First-principles data

DFT (r2SCAN) run on ordered MgBe2Ga0.5Al1.5N4 (P-3m1) finished: formation energy = -1.20 eV/atom
DFT (r2SCAN) run on BaSrMn2O6 (P31m) finished: largest site-resolved magnetic moment = 2.40 Bohr magnetons, μ0M = 0.00 T, energy of the lowest non-ferromagnetic order relative to the ferromagnetic state = -146.1 meV per magnetic atom
r2SCAN+rVV10 run on Ti2Te3 (R-3) finished: formation energy = -0.87 eV/atom
r2SCAN+rVV10 run on CsTa25Te6Se4 (P4) finished: bulk elastic modulus = 42 GPa